Within PET-OMat-S (machine-learned potential), In4AsPSb2 (Cm) is found to have a volume of 32.1 Å³/atom. tetragonal Rh$_{2}$AgGa$_{3}$ (P4/mmm, tetragonal) was studied in SevenNet-l3i5 (machine-learned potential) (remark: doubtful: it relaxed to a cell whose proportions differ from the given one's by over 8%), where its volume equals 15.5 Å³/atom. tetragonal CuIn$_{2}$SbSe$_{2}$ (I-4m2, tetragonal) was studied in PET-OMat-S+D3(BJ) (machine-learned potential), where its formation energy equals -0.22 eV/atom. orthorhombic Cd$_{2}$Zn$_{2}$S$_{3}$Se (Cmm2, orthorhombic) (+1.2% uniaxial strain along [010]) was studied in r²SCAN (remark: without LO-TO splitting), where its highest zone-center phonon frequency equals 293 cm-1. MnRuAl (P4/nmm) was studied in r²SCAN, where its bulk modulus equals 236 GPa. Within LDA, monoclinic RbFeSe$_{2}$ (C2/c, monoclinic) (+1.6% biaxial strain in the (010) plane, other dimensions held) is found to have a net magnetic moment of 0.00 μB/atom. Within HISS, orthorhombic MgRh$_{3}$B (Amm2, orthorhombic) is found to have a density of states within about 0.2 eV of the Fermi level of 0.492 states/eV per atom. Within MACE-MPA-0 (machine-learned potential), tetragonal GaAlN$_{2}$ (P4/nmm, tetragonal) (at 10 GPa) is found to have a volume of 8.7 Å³/atom. Li2InGaS4 (I-4) was studied in SCAN0, where its calculated smallest direct gap equals 4.636 eV. Within r²SCAN, YZrB4 (P6/mmm) is found to have a lattice constant a of 3.219 Å, a lattice constant c of 7.449 Å, a density of 5.548 g/cm³ and a mean distance to the nearest neighbour of 2.117 Å. Within HSE, HgZnS2 (Pna21) is found to have a volume of 22.7 Å³/atom. Within GGA-PBEsol, orthorhombic Sr$_{2}$La$_{2}$NaLiS$_{2}$Se$_{4}$ (Amm2, orthorhombic) is found to have a volume of 25.8 Å³/atom. rhombohedral Ru$_{2}$CoAl$_{4}$ (R-3m, rhombohedral) (-2% uniaxial strain along [11-20]) was studied in HSE, where its calculated band gap equals 0.00 eV. Within r2SCAN+rVV10, trigonal ZrTiS$_{4}$ (P-3m1, trigonal) (-1.5% biaxial strain in the (0001) plane) is found to have a volume of 20.6 Å³/atom. Within r²SCAN, tetragonal BaPtTe (I4$_{1}$md, tetragonal) is found to have a lowest optical phonon at the zone centre (negative if imaginary) of 38.08 cm⁻¹. Within GGA-PBEsol, tetragonal MgLaY (I4mm, tetragonal) (+2.25% shear strain between [110] and [001]) is found to have a calculated band gap of 0.00 eV. Within HSE, Nb3Au (Pm-3n) is found to have a density of states within about 0.2 eV of the Fermi level of 1.089 states/eV per atom. Within GGA-PBEsol, Sc3CuO6 (P-1) (-1.5% biaxial strain in the (010) plane) is found to have a lowest optical phonon at the zone centre (negative if imaginary) of 141.9 cm⁻¹. Within MACE-MPA-0 (machine-learned potential), trigonal Co$_{2}$Al$_{2}$Si (P-3m1, trigonal) is found to have an elastic constant C44 of 104.3 GPa, a Poisson's ratio (Hill average) of 0.278, a longitudinal speed of sound in a polycrystal of 7.785 km/s, a transverse speed of sound in a polycrystal of 4.319 km/s and an elastic Debye temperature of 609.5 K. Ta2W3Nb2 (R-3m) was studied in GGA-PBEsol, where its elastic constant C33 equals 320.7 GPa, its elastic constant C44 equals 78.03 GPa, its Poisson's ratio (Hill average) equals 0.372, its longitudinal speed of sound in a polycrystal equals 4.645 km/s, its transverse speed of sound in a polycrystal equals 2.099 km/s and its elastic Debye temperature equals 276.3 K. MgZnTe2 (P-4m2) (+1.5% biaxial strain in the (100) plane) was studied in GLLB-SC, where its calculated smallest direct gap equals 2.434 eV. Within r2SCAN+rVV10, Rh4Pt (I4/m) is found to have a formation energy of -0.02 eV/atom. Within HSE06+BSE, rhombohedral SrLa$_{2}$SnO$_{6}$ (R3, rhombohedral) (at 4 GPa) (remark: doubtful) is found to have a binding energy of the lowest direct exciton of 0.642 eV, an energy of the lowest bright exciton of 5.031 eV and a refractive index at 589 nm with excitons of 2.024. Within PET-OMAD-S (machine-learned potential), cubic CaPbScIn (F-43m, cubic) is found to have a volume of 25.1 Å³/atom.